Calculated properties

compound	case	functional	Bader charge of the Ag atom (defect charge +4) [e]	Bader charge of the Ag atom (defect charge +3) [e]	Bader charge of the Ag atom (defect charge +2) [e]	Bader charge of the Ag atom (defect charge +1) [e]
corundum-type gallium oxide	Ag_i	DFT (r2SCAN)	1.33	1.16	0.87	0.55